Formula & Space group & System & Method & Remark & Result \\
\hline
Cu₄Ag₂GaSn & Amm2 & - & r²SCAN & - & electronic DOS in a window of about ±0.4 eV centered on the Fermi energy 0.256 states/eV per atom; enthalpy of mixing ΔH_mix from the P6̄m2 end members Cu₆GaSn and Ag₆GaSn 53.86 meV atom⁻¹ \\
SrTiTe₃ & P6₃/mmc & - & GGA-PBE & - & electronic DOS in a window of about ±0.4 eV centered on the Fermi energy 0.521 states/eV per atom \\
ordered Ta₀.₂Nb₀.₈N & P6̄m2 & - & GGA-PBEsol & - & electronic DOS in a window of about ±0.4 eV centered on the Fermi energy 0.119 states/eV per atom \\
Hf₂TiWSi₈ & C222 & neutral C interstitial (Cᵢ), 24 atoms/cell & SCAN & - & electronic DOS in a window of about ±0.4 eV centered on the Fermi energy 0.294 states/eV per atom \\
Hf3Zr3C2N4 & Amm2 & - & WC & doubtful & electronic DOS in a window of about ±0.4 eV centered on the Fermi energy 0.244 states/eV per atom \\
InGaCuO₄ & R3m & neutral In vacancy defect (VIn), 28 atoms/cell & GGA-PBEsol & - & electronic DOS in a window of about ±0.4 eV centered on the Fermi energy 0.458 states/eV per atom; degree of spin polarisation around EF 10.23 %; total spin moment per cell 2.666 μB; max. atomic spin moment ms 0.506 μB \\
SnPtTe₄ & P2/m & - & PBE+D3(BJ) & - & electronic DOS in a window of about ±0.4 eV centered on the Fermi energy 0.401 states/eV per atom \\
TaSi2C3 & P3m1 & - & LAK & - & electronic DOS in a window of about ±0.4 eV centered on the Fermi energy 0.177 states/eV per atom \\
Si₂CGe & P3m1 & - & GGA-PBE & - & electronic DOS in a window of about ±0.4 eV centered on the Fermi energy 0.147 states/eV per atom \\
WMoAl10 & P312 & Zn substituting for Al (site 2 of 5), 1 in 30 & GGA-PBEsol & - & electronic DOS in a window of about ±0.4 eV centered on the Fermi energy 0.208 states/eV per atom \\
Hf₃NbN₄ & Pm3̄m & - & RPBE & - & electronic DOS in a window of about ±0.4 eV centered on the Fermi energy 0.409 states/eV per atom \\
NbWSi₄ & C2/m & neutral Si vacancy defect (VSi) (next to 2 Nb, 5 Si and 3 W), 36 atoms/cell & GGA-PBE & - & electronic DOS in a window of about ±0.4 eV centered on the Fermi energy 0.358 states/eV per atom \\